Computed values

According to PET-MAD-S 1.6 (machine-learned potential), the (100) surface plane of ordered Sc0.8In0.2N (C2/m) (13.8-Å-thick slab) has a surface energy of 3.51 J/m2.

According to PET-MAD-S 1.6 (machine-learned potential), the (110) surface of Ag3Br2I (I4/mmm) (8.7 Å film) has a surface energy of 0.17 J/m2.